- trigonal SrAu2AgZn2 (P-3m1, #164): r2SCAN+SOC density of states within about 0.2 eV of the Fermi level 0.328 states/eV per atom
- tetragonal Ti5ZnGa2 (I4/mmm, #139): DFT-LDA density of states within about 0.2 eV of the Fermi level 0.962 states/eV per atom
- rhombohedral CoCu6Al(11-20) slab (R-3m, #166), 8.0 Å slab: r²SCAN density of states within about 0.2 eV of the Fermi level 0.357 states/eV per atom, spin polarisation near the Fermi level -15.78 %, largest spin moment on one atom 1.943 μB
- tetragonal ScZr3Cu4 (P4/mmm, #123): r²SCAN density of states within about 0.2 eV of the Fermi level 1.131 states/eV per atom
- tetragonal WRu2Zn (P4/mmm, #123): vdW-DF3-opt1 density of states within about 0.2 eV of the Fermi level 0.532 states/eV per atom, mean Fermi velocity 3.848 10⁵ m/s
- tetragonal BaRuP(101) slab (P4/nmm, #129), 3.7 Å slab: GGA-PBEsol density of states within about 0.2 eV of the Fermi level 1.119 states/eV per atom
- monoclinic Y5SiSe5(010) slab (C2/m, #12), 8.5 Å slab: r2SCAN+SOC density of states within about 0.2 eV of the Fermi level 0.331 states/eV per atom
- Y3NiGa3Sn2 (P-62m), (10-10) surface, 12.4 Å film: r²SCAN density of states within about 0.2 eV of the Fermi level 0.459 states/eV per atom
- Hf2TiMoN2 (Amm2), (010) surface, 14.9 Å film: DFT-LDA density of states within about 0.2 eV of the Fermi level 0.676 states/eV per atom
- tetragonal SrPd2P4 (I4/mmm, #139): DFT-LDA density of states within about 0.2 eV of the Fermi level 0.176 states/eV per atom
- hexagonal Ti3Mo3Ge2Si (P-62m, #189): r2SCAN+SOC density of states within about 0.2 eV of the Fermi level 0.752 states/eV per atom
- tetragonal ZrNiSi(001) slab (P4/nmm, #129), 19.0 Å slab: WC density of states within about 0.2 eV of the Fermi level 0.576 states/eV per atom
- Sc3Pd2Al3Si (P-62m): r2SCAN+SOC density of states within about 0.2 eV of the Fermi level 0.372 states/eV per atom
- TiTaMoCo (F-43m): N12 (remark: doubtful) density of states within about 0.2 eV of the Fermi level 0.595 states/eV per atom
- tetragonal MoPtPdNi(110) slab (P4mm, #99), 7.7 Å slab: HISS+SOC density of states within about 0.2 eV of the Fermi level 0.565 states/eV per atom
- cubic MgRuCoSi (F-43m, #216): HISS density of states within about 0.2 eV of the Fermi level 0.230 states/eV per atom, mean Fermi velocity 9.564 10⁵ m/s
- cubic CaLaInGa(110) slab (F-43m, #216), 10.7 Å slab: vdW-DF (remark: doubtful) density of states within about 0.2 eV of the Fermi level 0.735 states/eV per atom
- orthorhombic Ti5Cr(100) slab (Cmmm, #65), 6.7 Å slab: r²SCAN density of states within about 0.2 eV of the Fermi level 1.692 states/eV per atom
- orthorhombic La2RhPdGe4(110) slab (Amm2, #38), 4.6 Å slab: GGA-PBEsol density of states within about 0.2 eV of the Fermi level 0.693 states/eV per atom
- Ba2PdGe, (11-20) film, about 9 Å thick (on the ordered crystal's own axes), with Au for the outermost Pd: vdW-DF-cx density of states within about 0.2 eV of the Fermi level 0.477 states/eV per atom
- SrMg4 (I4/m), (110) surface, 20.3 Å film: BLYP density of states within about 0.2 eV of the Fermi level 0.656 states/eV per atom
- MgIrZn, film with its surfaces parallel to the (110) planes, ~9 Å thick, outermost Mg replaced by In: WC density of states within about 0.2 eV of the Fermi level 0.572 states/eV per atom
- orthorhombic Au2In(100) slab (Cmc2_1, #36), 8.8 Å slab: r²SCAN (remark: doubtful: the cells may differ in a second way, such as a distortion that only some of them made, so their differences needn't come from the stated change) density of states within about 0.2 eV of the Fermi level 0.388 states/eV per atom
- cubic Nb2WMo(110) slab (F-43m, #216), 9.0 Å slab: MGGAC (remark: doubtful) density of states within about 0.2 eV of the Fermi level 0.834 states/eV per atom
- tetragonal CaNiGe(100) slab (P4/nmm, #129), 8.3 Å slab: HISS density of states within about 0.2 eV of the Fermi level 0.451 states/eV per atom
- tetragonal BaMgCu(101) slab (P4/nmm, #129), 7.8 Å slab: r²SCAN density of states within about 0.2 eV of the Fermi level 0.709 states/eV per atom
- hexagonal Ti5Ta(10-10) slab (P-62m, #189), 17.4 Å slab: HSE density of states within about 0.2 eV of the Fermi level 0.785 states/eV per atom
- orthorhombic Mg8PdAu2(001) slab (Immm, #71), 18.7 Å slab: DFT-LDA density of states within about 0.2 eV of the Fermi level 0.397 states/eV per atom
- TaWCr2 (Fm-3m): r²SCAN density of states within about 0.2 eV of the Fermi level 0.570 states/eV per atom, mean Fermi velocity 5.272 10⁵ m/s
- orthorhombic YPtAg(010) slab (Cmcm, #63), 9.5 Å slab: rev-vdW-DF2 density of states within about 0.2 eV of the Fermi level 0.462 states/eV per atom
- monoclinic Ca2AlF8(100) slab (C2/m, #12), 13.1 Å slab: r2SCAN+D3(BJ)-ATM density of states within about 0.2 eV of the Fermi level 0.996 states/eV per atom
- tetragonal TiNb2(110) slab (I4/mmm, #139), 11.5 Å slab: GGA-PBEsol density of states within about 0.2 eV of the Fermi level 1.640 states/eV per atom